Computed values

compound & symmetry & system & functional & remark & result \\
\hline
Ba2Ca5 & C2/m & - & PBEsol & - & density of electronic states g(E) within roughly 0.2 eV on either side of the Fermi level 1.367 states/eV per atom \\
C54 titanium digermanide(100) & Fddd & 3.7 Å thick film & PBEsol & - & density of electronic states g(E) within roughly 0.2 eV on either side of the Fermi level 0.671 states/eV per atom \\
O4 Ti1 W1(100) & Imm2 & 4.0 Å thick film & PBE & doubtful & density of electronic states g(E) within roughly 0.2 eV on either side of the Fermi level 0.291 states/eV per atom; near-E$_{F}$ spin polarization -11.23 % \\
Ag1 Cu2 Sn1(100) & Ama2 & 8.9 Å thick film & PBEsol+D3(BJ) & - & density of electronic states g(E) within roughly 0.2 eV on either side of the Fermi level 0.276 states/eV per atom \\
Co1 Cu1 Pt1 & P3m1 & - & PBEsol & - & density of electronic states g(E) within roughly 0.2 eV on either side of the Fermi level 0.938 states/eV per atom; average v$_{F}$ 3.645 10⁵ m/s; near-E$_{F}$ spin polarization -63.24 %; largest atomic spin magnetic moment 1.744 μ_B \\
TaNbN & P3m1 & - & PBE & - & density of electronic states g(E) within roughly 0.2 eV on either side of the Fermi level 0.381 states/eV per atom; average v$_{F}$ 6.365 10⁵ m/s \\
Mn2 Ni1 Pd1(110) & P4/mmm & 8.1 Å thick film & PBEsol & - & density of electronic states g(E) within roughly 0.2 eV on either side of the Fermi level 0.569 states/eV per atom; near-E$_{F}$ spin polarization -20.70 %; largest atomic spin magnetic moment 3.757 μ_B \\
AgCuNiSn & F-43m & (110) surface, 8.9 Å film & PBE & - & density of electronic states g(E) within roughly 0.2 eV on either side of the Fermi level 0.463 states/eV per atom \\